Calculations on YV2O6 (space group No. 5) with PBE+U yield a cell length a of 10.64 Å, a b-axis length of 8.543 Å, a lattice parameter c of 5.112 Å and a β (conventional cell) of 114.6 °. With PBEsol, we obtain for Ti3GeO8 (space group Cm) (+1.5% biaxial strain in the (100) plane) a cell length a of 10.18 Å, a b-axis length of 3.801 Å, a lattice parameter c of 7.581 Å, a ρ of 4.202 g/cm^3, an avg. NN distance rNN of 1.916 Å and a shortest Ti–neighbor distance in the first coordination shell of 1.920 Å.